DFT results

[r²SCAN+U] monoclinic TaMnO3F [Pc]: largest atomic moment = 4.12 μB, lead of parallel spins over the best other order = -12 meV per magnetic atom
[r²SCANh] monoclinic lithium metatitanate: calculated band gap = 4.50 eV
[PBE] tetragonal ThGeTe [P4/nmm]: magnetic moment = 0.00 μB/atom
[r²SCAN+U] ZnNi2O4 [P4122]: largest atomic moment = 1.63 μB, magnetisation = 0.34 T, lead of parallel spins over the best other order = 4 meV per magnetic atom